Calculated properties

Crystal	Symmetry	Case	Method	Mean sizes of spin moments in atomic spheres (Hf) [μB]	Mean sizes of spin moments in atomic spheres (Mn) [μB]
Hf(Mn$_{1-x}$Al$_{x}$)$_{2}$ (x = 0.25)	P6$_{3}$/mmc	random solid solution	r2SCAN	0.22	3.15